Calculated properties

Formula & Space group & System & Method & Remark & Defect formation energy [eV] \\
\hline
tetragonal BaLaMn2S5 & P4/mmm, No. 123 & Va_{S} (q = 0) (site 1 of 2), 36-atom simulation cell, with respect to the elemental phases & PET-OMat-S (machine-learned potential) & not the ground state & 2.2 \\